First-principles data

With transition-state theory on rev-vdW-DF2//r2SCAN+rVV10 (no better than guessing on published processes), we obtain for the initial uptake of HfCl4 after the inhibitor (dimethylamino)trimethylsilane (100 Pa; a layer with a one-molecule gap in each cell wherever it stays) on (100)-oriented Si substrate (2×1, every dimer atom bonded to one H) relative to an amorphous SiO2 substrate (4.1 OH/nm²) (P_prec = 10 Pa) (remark: this method missed its lab check on sticking probabilities; first steps on ideal surfaces, not a film's selectivity; one patch of a glass that a learned potential made; the limits are for a further step that takes 1 s or no time; the slab has a lower form; this approach missed its lab check on selectivity; uptake on SiO2 may be too high) a log10 relative uptake rate (H-terminated Si vs. SiO2, 150 °C, lower limit) of -16.6, a log10 relative uptake rate (H-terminated Si vs. SiO2, 250 °C, lower limit) of -13.4, an upper bound on log₁₀[r_uptake(H-terminated Si)/r_uptake(SiO2)] at T = 150 °C of -10.4 and an upper bound on log₁₀[r_uptake(H-terminated Si)/r_uptake(SiO2)] at T = 250 °C of -8.4. Calculations on an O atom (bonded to 1 In, 1 Ga and 2 Zn; 3.35 Å from the defect) at interstitial H (charge -1; as a hydroxyl; nearest metals Ga at 2.2 Å, In at 2.6 Å, In at 2.6 Å, Zn at 2.9 Å and In at 3.4 Å) in amorphous phase of InGaZnO4 (270 K/ps quench) with HSE06 on r2SCAN geometries (remark: such values missed their lab check; a learned potential made the glass; it may ionize in a larger cell; metals trap two of the electrons, and in HSE06 such forms are almost never as stable as charge +1) yield a C_Q (e²qQ/h) of ¹⁷O of -2.55 MHz. Calculations on adsorbed SiCl4 on Si(111):F with every surface Si site bearing one F (molecular adsorption, coverage 0.87 nm⁻²) with r2SCAN+rVV10 (remark: an idealized termination) yield a slab deformation energy of 0.00 eV, a distortion energy of the adsorbate, E_dist,ads of 0.00 eV, an interaction energy of the deformed adsorbate and surface of -0.28 eV, a nonlocal dispersion component of E_ads of -0.21 eV, a ZPE change on adsorption of 0.01 eV and a highest harmonic wavenumber of the adsorbate of 614 cm-1. With HSE06 on r2SCAN geometries, we obtain for an O atom (bonded to 2 In and 1 Ga; 3.87 Å from the defect) at an O vacancy (charge +2; the missing O was bonded to 1 In and 2 Ga; nearest metals In at 1.9 Å, Ga at 2.0 Å, Ga at 2.1 Å, In at 3.3 Å and In at 3.4 Å) in amorphous indium gallium oxide with an atomic In:Ga ratio of 1:2 (remark: such values missed their lab check; a learned potential made the glass; includes a lasting rearrangement of the glass) a C_Q (e²qQ/h) of ¹⁷O of 5.33 MHz. Calculations on a Zn atom (bonded to 5 O at 1.97 to 2.40 Å) in amorphous indium zinc oxide with an atomic In:Zn ratio of 1:5 (quenched structure 2, no defects) with r²SCAN (remark: such values missed their lab check; a learned potential made the glass) yield a ⁶⁷Zn quadrupole coupling C_Q (eQV_zz/h) of 9.4 MHz and an electric field gradient asymmetry parameter of 0.69. Calculations on a stack of α-In2Se3 (fourfold side up), α-In2Se3 (fourfold side down) and α-In2Se3 (fourfold side down) (bottom to top) in AcBbA BaAcB AbBcA stacking (stacking order: bottom → top, anions: uppercase) with rev-vdW-DF2 (remark: not checked against measurements) yield a lattice constant set equal to that of the freestanding monolayer of 4.057 Å. With r2SCAN+rVV10, we obtain for the reaction [C2H5O]* + MoO2Cl2 → Cl* + [C2H5O]MoO2Cl at a full inhibitor layer of ethanol (bound by EtOH → C2H5O* + ½ H2; 5.4 per nm²) on pristine Co(0001) (simulation cell cross-section 1.47 nm²) a transition-state Bader charge of the reacting Co atom of 0.03 e, a transition-state Bader charge of the reacting O atom of -1.14 e, a transition-state Bader charge of the reacting Mo atom of 1.91 e and a transition-state Bader charge of the reacting Cl atom of -0.59 e. Calculations on an O vacancy in a stack of amorphous Al2O3 between TaN(001) electrodes (3.9 Å from the electrode's outer plane at interface 1, in the amorphous Al2O3, at a site bonded to 4 Al, 8.0×10¹³ per cm²) with LAK (remark: one site in one model; includes another atom's leaving its site) yield a Bader electron transfer from the defect to the electrode of -0.03. With r2SCAN+rVV10, we obtain for Hf-substituted perovskite SrTiO3 (1 Hf on Ti sites per 4 formula units) (SG P1, stress = 0) (remark: not checked against measurements; its symmetry isn't settled) a maximum O displacement from the ideal position of 0.38 Å. With r2SCAN-D4/SMD//B3LYP-D4, we obtain for the aqueous oxidation of the Si-H bond of Si(OSiH3)2(SiH3)-H (a cluster model of silicon's native oxide) by H2O2 (3 additional explicit water molecules, 1 M etchant, stepwise oxidation) (remark: this method missed its lab check) an overall free-energy barrier ΔG‡ (25 °C, largest climb from the reactants or any earlier minimum) of 60.6 kJ/mol and a log10 of the reaction rate per bond in 1/s from the Eyring equation at 25 °C with 1 M etchant of 2.2. With HSE06, we obtain for a native Si interstitial in α-quartz SiO2 in P3221 (total magnetic moment 0 μB for q = +2 and 1 μB for q = +1, metastable configuration at q = +2) (remark: one vibration describes it poorly; such values missed their lab check) a Huang–Rhys factor in charge state +2, starting from the geometry of charge state +1 of 63, an accepting-mode phonon energy ħΩ for charge state +2, along the +2/+1 configuration coordinate of 34 meV, a Huang–Rhys factor in charge state +1, starting from the geometry of charge state +2 of 110, an accepting-mode phonon energy ħΩ for charge state +1, along the +2/+1 configuration coordinate of 20 meV, a full width at half maximum of the emission band at 0 K for electron capture at charge +2 of 0.55 eV and a PL band width W(0 K) for hole capture by the +1 state of 0.54 eV. Calculations on an O atom (bonded to 3 In and 1 Zn; 3.64 Å from the defect) at an O vacancy (charge 0; the missing O was bonded to 4 In; nearest metals In at 2.0 Å, In at 2.1 Å, In at 2.3 Å, In at 2.4 Å and In at 3.5 Å) in amorphous In-Zn oxide (In:Zn = 5:1) with r²SCAN (remark: not checked against measurements; a learned potential made the glass; it may ionize in a larger cell; with the core hole its sign may differ) yield an initial-state O 1s core-level shift (CLS) from the mean O binding energy in the defect-free film of -0.15 eV and an initial-state oxygen 1s core-electron binding energy minus that of the same atom without the defect of 0.06 eV. Calculations on the gas-phase ion-pair formation e⁻ + AlH3(NHMe2) → AlH2(NHMe2)⁺ + H⁻ + e⁻ with CCSD(T)//ωB97X-D3(BJ) (remark: not checked against measurements) yield a thermodynamic energy threshold E_thr at 0 K of 8.33 eV. Calculations on N at an interstitial site in zincblende SiC (uncharged, spin magnetic moment 1 μB) with HSE06 (partly with r2SCAN force constants) + T-matrix and Boltzmann transport (remark: the same calculation in r2SCAN missed its lab check; leaves out scattering by the defect's spin or reorientation; may not be converged in the phonon mesh; from a small supercell, whose images affect the defect strongly) yield a κph (T = 300 K, n_def = 1 × 10¹⁷ cm⁻³) of 539 W/mK, a κ_lat(300 K) at a defect concentration of 1×10¹⁸ cm⁻³ of 523 W/mK, a lattice heat conductivity for 1 × 10¹⁹ defects per cubic centimeter at 300 K of 431 W/mK, a phononic thermal conductivity at 300 K with 1 × 10²⁰ defects per cubic centimeter of 246 W/mK and a 300 K lattice thermal conductivity at a defect density of 1E21 cm-3 of 104 W/mK. Calculations on an interstitial O2 molecule in amorphous In-Ga-Zn oxide (In:Ga:Zn = 3:1:2) (at a site beside a void where it rests at charge 0 as a triplet O2 molecule, with O bonded to Zn at 2.45 Å, and O bonded to no metal) with HISS (remark: a learned potential made the glass; not checked against measurements, and a related check on crystals missed; one site in one model; includes a lasting rearrangement of the glass) yield an effective U of the defect of -0.47 eV. With ωB97M-V//ωB97X-D3(BJ), we obtain for the gas-phase dissociative electron attachment e⁻ + GaCl2(NEtMe) → GaCl2⁻ + NEtMe (remark: not checked against measurements) a thermodynamic energy threshold E_thr at 0 K of -0.01 eV.